HfO$_{2}$(-111) (monoclinic, hydroxylated, 2.3 terminal OH nm⁻² + 2.3 bridging OH nm⁻²), surface O atom (bonded to 2 Hf, and to Ta of the adsorbate; 0.6 Å below the adsorbate-free surface's top heavy atom) beside the adsorbed product of the step O-H* + Ta(NMe2)5 → O-Ta(NMe2)4* + HNMe2, adsorption density 0.76 nm⁻² | r2SCAN ΔSCF on r2SCAN+rVV10 geometries (remark: its lab check passed, but had no case like this; the product may have lower forms) | BE(O 1s) relative to E$_{vac}$ of the surface prior to adsorption (single-line experimental calibration) 535.09 eV | O 1s binding energy shift relative to the substrate peak -0.12 eV | initial-state O 1s chemical shift referenced to the substrate signal -0.05 eV | screening component of the substrate-referenced oxygen 1s binding-energy shift -0.07 eV
α-cristobalite SiO2(101) with 4.9 single silanols per nm², surface O atom (bonded to Si, and to Al of the adsorbate; 0.3 Å below the adsorbate-free surface's top heavy atom) beside the adsorbed product of the step O-AlMe2* + N2H4 → O-AlMe(NHNH2)* + CH4 (earlier: AlMe3 monomer binds at O-H and loses Me as CH4), coverage 0.61 per nm² | r2SCAN ΔSCF on r2SCAN+rVV10 geometries (remark: its lab check passed, but had no case like this; the product may have lower forms) | BE(O 1s) relative to E$_{vac}$ of the surface prior to adsorption (single-line experimental calibration) 536.84 eV | O 1s binding energy shift relative to the substrate peak -1.13 eV | initial-state O 1s chemical shift referenced to the substrate signal -1.03 eV | screening component of the substrate-referenced oxygen 1s binding-energy shift -0.10 eV
hydroxylated alpha-phase Al$_{2}$O$_{3}$ (0001) with 15.3 × 10¹⁴ bridging OH groups per cm², surface O atom (bonded to H and 2 Al, and to In of the adsorbate; donating 2 H bonds to O; level with the adsorbate-free surface's top heavy atom; one of 3 alike) beside intact adsorbed InI3, adsorption density 0.73 nm⁻² | r2SCAN ΔSCF on r2SCAN+rVV10 geometries (remark: its lab check passed, but had no case like this) | BE(O 1s) relative to E$_{vac}$ of the surface prior to adsorption (single-line experimental calibration) 535.81 eV | O 1s binding energy shift relative to the substrate peak 1.57 eV | initial-state O 1s chemical shift referenced to the substrate signal 1.29 eV | screening component of the substrate-referenced oxygen 1s binding-energy shift 0.28 eV